First-principles data

We ran transition-state theory on r2SCAN+rVV10 (no better than guessing on published processes) on the initial uptake of bis(ethylcyclopentadienyl)ruthenium after the inhibitor C6H6 (100 Pa; a full layer wherever it stays) on bare Ru(0001) vs. methylated amorphous SiO2 standing in for SiOCH, σ(Si-CH3) = 2.8 nm⁻², σ(OH) = 1.4 nm⁻² (partial pressure of the precursor: 10 Pa) (remark: this method missed its lab check on sticking probabilities; first steps on ideal surfaces, not a film's selectivity; one patch of a glass that a learned potential made; the limits are for a further step that takes 1 s or no time; the slab may have a lower form; this approach missed its lab check on selectivity; uptake on Ru(0001) is rough; uptake on SiOCH may be too high) and found that its lower estimate of log10 of the relative uptake rate, Ru(0001) vs. SiOCH, at T = 150 °C is 5.1 and its upper bound of log_10(r_Ru(0001)/r_SiOCH), r = uptake rate, at 150 °C is 9.0.